bare (010) face of beta-phase Ga₂O₃, reaction GaCl3* + N2H4(g) → GaCl3(N2H4)* at a top Ga atom (originally bonded to 3 O), 1.37 nm² surface cell; r2SCAN+rVV10 (remark: not checked against measurements; a state may be metastable; the surface is metastable, as it has a lower form); ΔE_rxn for the ligand-uptake step: -1.68 eV
MnCl2(10-14), reaction Mn(acnac)* + Cl* + Hacnac(g) → Mn(acnac)2* + HCl(g) (acnac = 4-iminopent-2-en-2-olate) at a top Mn atom (originally bonded to 5 Cl), 1.58 nm² cell; r2SCAN+rVV10 (remark: not checked against measurements); ΔE_rxn for the ligand-uptake step: 0.35 eV
(0001) surface of fluorinated α-Al₂O₃, 10.2 F atoms/nm², reaction Al* + F* + SiBr4(g) → AlBr* + SiFBr3(g) at a top Al atom (originally bonded to 3 F and 3 O), reconstructed surface, 1.37 nm² cell; r2SCAN+rVV10 (remark: not checked against measurements; the surface has many rebuilt forms, and lower ones may exist); ΔE_rxn for the ligand-uptake step: -0.58 eV
AgCl(100) slab, reaction Ag* + TMEDA(g) → Ag(TMEDA)* (TMEDA = tetramethylethylenediamine) at a top Ag atom (originally bonded to 4 Cl), 1.81 nm² surface cell; ωB97M-V//r2SCAN+rVV10 (remark: not checked against measurements; the whole slab distorted, so it may not be the real surface); ΔE_rxn for the ligand-uptake step: -1.42 eV
GaF₃(011̄2) (6-fold coordinated site), reaction Ga* + F* + C2H6(g) → Ga(C2H5)* + HF(g) at a top Ga atom (originally bonded to 6 F), 2.01 nm² surface cell; ωB97M-V//r2SCAN+rVV10 (remark: not checked against measurements; a state may be metastable); ΔE_rxn for the ligand-uptake step: 0.70 eV
CuCl(110) slab, reaction Cu* + DME(g) → Cu(DME)* (DME = 1,2-dimethoxyethane) at a top Cu atom (originally bonded to 3 Cl), 1.60 nm² surface cell; RPBE//r2SCAN+rVV10 (remark: not checked against measurements; the whole slab distorted, so it may not be the real surface); ΔE_rxn for the ligand-uptake step: 0.68 eV
fluorinated rutile SnO2(110), with 9.3 F per nm², reaction Sn(C2H5)3* + F* + Zn(C2H5)2(g) → Sn(C2H5)4* + ZnF(C2H5)(g) at a top Sn atom (originally bonded to 5 O and 1 F), 1.29 nm² cell; rev-vdW-DF2//r2SCAN+rVV10 (remark: not checked against measurements; a state may be metastable; sensitive to the slab's thickness); ΔE_rxn for the ligand-uptake step: 1.00 eV
amorphous AlF₃ model, reaction Al(NH3)* + NH3(g) → Al(NH3)2* at a top Al atom (originally bonded to 5 F), 1.39 nm² surface cell; RPBE//r2SCAN+rVV10 (remark: not checked against measurements; a state may be metastable; one site of one small amorphous model); ΔE_rxn for the ligand-uptake step: -0.48 eV
SnF4(001), reaction Sn(CF3COO)3* + F* + CF3COOH(g) → Sn(CF3COO)4* + HF(g) at a top Sn atom (originally bonded to 6 F), 1.65 nm² cell; ωB97M-V//r2SCAN+rVV10 (remark: not checked against measurements; a state may be metastable); ΔE_rxn for the ligand-uptake step: 0.07 eV
NiF₂(110) slab, reaction Ni* + F* + Zn(C2H5)2(g) → Ni(C2H5)* + ZnF(C2H5)(g) at a top Ni atom (originally bonded to 5 F), 1.20 nm² surface cell; HSE06-D3(BJ)//r2SCAN+rVV10 (remark: not checked against measurements); ΔE_rxn for the ligand-uptake step: 1.27 eV
fluorinated monoclinic HfO2(-111), with 18.3 F per nm², reaction Hf* + en(g) → Hf(en)* (en = ethylenediamine) at a top Hf atom (originally bonded to 6 F; already out on the surface, 6.3 Å from its lattice site), in a rebuilt form of the surface, 1.31 nm² cell; rev-vdW-DF2//r2SCAN+rVV10 (remark: not checked against measurements; includes a rearrangement of the surface; the surface has many rebuilt forms, and lower ones may exist; the surface is metastable, as it has a lower form); ΔE_rxn for the ligand-uptake step: -2.68 eV
fivefold-coordinated site on FeF₃(011̄2), reaction Fe* + F* + HCl(g) → FeCl* + HF(g) at a top Fe atom (originally bonded to 5 F), 1.33 nm² surface cell; rev-vdW-DF2//r2SCAN+rVV10 (remark: not checked against measurements; a state may be metastable); ΔE_rxn for the ligand-uptake step: -0.04 eV
ZnF₂(110) with one added ZnF₂ unit, reaction Zn(HCOO)* + F* + HCOOH(g) → Zn(HCOO)2* + HF(g) at the added Zn atom (originally bonded to 5 F), 1.65 nm² surface cell; HSE06-D3(BJ)//r2SCAN+rVV10 (remark: not checked against measurements); ΔE_rxn for the ligand-uptake step: -0.48 eV
ScF₃(100) (6-fold coordinated site), reaction Sc* + NH3(g) → Sc(NH3)* at a top Sc atom (originally bonded to 6 F), 1.62 nm² surface cell; ωB97M-V//r2SCAN+rVV10 (remark: not checked against measurements; a state may be metastable); ΔE_rxn for the ligand-uptake step: -1.33 eV
β-ZrF4(-111), reaction Zr(OCH3)3* + F* + CH3OH(g) → Zr(OCH3)4* + HF(g) at a top Zr atom (originally bonded to 6 F), 1.80 nm² cell; HSE06-D3(BJ)//r2SCAN+rVV10 (remark: not checked against measurements; a state may be metastable); ΔE_rxn for the ligand-uptake step: 0.46 eV
F-covered monoclinic HfO₂(1̄11), 18.3 F atoms/nm², reaction Hf(acac)2* + F* + Sn(acac)2(g) → Hf(acac)3* + SnF(acac)(g) at a top Hf atom (originally bonded to 6 F; already out on the surface, 6.3 Å from its lattice site), reconstructed surface, 1.31 nm² cell; ωB97M-V//r2SCAN+rVV10 (remark: not checked against measurements; crowded by its periodic images; the surface has many rebuilt forms, and lower ones may exist; the surface is metastable, as it has a lower form); ΔE_rxn for the ligand-uptake step: -0.42 eV